In<sub>2</sub>ZnCu<sub>2</sub>S<sub>5</sub> in Cm, monoclinic, lithium incorporated on the zinc sublattice (Li<sub>Zn</sub>) by HSE06 => transition level ε(0/−1) measured from the VBM 0.06 eV, transition level ε(0/−1) measured down from the CBM 1.10 eV